Computed values

When an isolated magnesium adatom at an A step on Mg(0001) is calculated with r²SCAN+rVV10, the shortest distance to an Mg atom at the bottom of the step is 3.02 angstrom and the Hirshfeld local magnetic moment magnitude at the bottom of the step is 0.00 μ_B.